compound	symmetry	system	method	atomic volume [Å3/atom]
Hf1 O4 V1	I-4m2	-	PBE	12.6
Hf3SnO8	P-4m2	-	PET-OMat-S (machine-learned potential)	11.5
C1 Si1 Ti2	R-3m	at 2 GPa	PBEsol	12.7
ordered Ge0.25Si0.75O2	P3	-	rigid-ion Morse (force field)	17.6